DFT results

LAK on r2SCAN geometries run on amorphous gallium zinc oxide with an atomic Ga:Zn ratio of 2:1, O atom (bonded to 2 Ga and 1 Zn; 2.60 Å from the defect) at an O vacancy with one H 3.6 Å away (charge -1; as H on metal; the missing O was bonded to 2 Ga and 1 Zn; the metals nearest to the vacant site are Ga at 1.5 Å, Ga at 1.6 Å, Zn at 2.1 Å, Ga at 3.2 Å and Ga at 3.2 Å) (remark: such values missed their lab check; a learned potential made the glass; metals trap two of the electrons; includes a lasting rearrangement of the glass) finished: oxygen-17 quadrupolar coupling C_Q = 5.14 MHz
DFT (r2SCAN) run on amorphous oxide with a metal composition of In:Ga:Zn = 5:1:3, O atom (bonded to 3 In and 1 Zn; 3.02 Å from the defect) at interstitial H (charge -1; as a hydroxyl; nearest metals Zn at 2.6 Å, In at 2.6 Å, Ga at 2.6 Å, Zn at 2.6 Å and Ga at 2.7 Å) (remark: such values missed their lab check; a learned potential made the glass; it may ionize in a larger cell; metals trap two of the electrons, and in HSE06 such forms are almost never as stable as charge +1; includes a lasting rearrangement of the glass) finished: oxygen-17 quadrupolar coupling C_Q = 2.09 MHz, electric field gradient asymmetry parameter = 0.52
HSE06 on r2SCAN geometries run on amorphous indium zinc oxide with an atomic In:Zn ratio of 1:3, O atom (neighbours Zn at 1.97 Å (which has 4 O), In at 2.04 Å (4 O), In at 2.10 Å (6 O); 2.36 Å from the defect) at interstitial H (charge -1; as H on metal; nearest metals Zn at 1.6 Å, Zn at 1.7 Å, Zn at 2.0 Å, Zn at 2.6 Å and Zn at 3.4 Å) (remark: such values missed their lab check; a learned potential made the glass; usually not the lowest form at this charge) finished: oxygen-17 quadrupolar coupling C_Q = 5.10 MHz, electric field gradient asymmetry parameter = 0.33
LAK on r2SCAN geometries run on amorphous oxide with a metal composition of In:Ga:Zn = 1:1:4, O atom (bonded to 2 In and 2 Zn at 1.97 to 2.27 Å), pristine structure from quench run 6 (remark: such values missed their lab check; a learned potential made the glass) finished: oxygen-17 quadrupolar coupling C_Q = -2.10 MHz